compound  space group  system  method  E_f [eV atom⁻¹]
KPa2ScP4  R-3m  -  r2SCAN  -1.28
K3NaO6Te2  P-3  -  r²SCAN+rVV10  -1.67
Ga2MgTe4  R-3m  -  r²SCAN+rVV10  -0.55
CsCuTe4TlV  Cc  -  r²SCAN+rVV10  -0.53
BaCa8Cu6Hf16La2Te13Y2  P4/mmm  -  r2SCAN  -1.03
AlGeLaO6Sr  R3  -  SCAN  -3.07
K2PdS  Cmme  -  HSE06  -0.74
B6Co4Fe3Ni16  F-43m  -  r2SCAN  -0.20
In3N13P6  R3m  -  r2SCAN  -0.47
C4NaY7  P-6m2  no spin  r2SCAN  -0.33
GaIn3S6  I41/amd  -  r2SCAN  -0.76
KTlIn2Se4  P4/mcc  -  r²SCAN+rVV10  -0.89
Cs5Na24  I-43m  -  r2SCAN  0.04
NbRh5  Cmmm  -  r2SCAN  -0.38
BaCaTe2  P63/mmc  -  r²SCAN+rVV10  -1.97
Mn4P3Si  Pm  -  r2SCAN  -0.48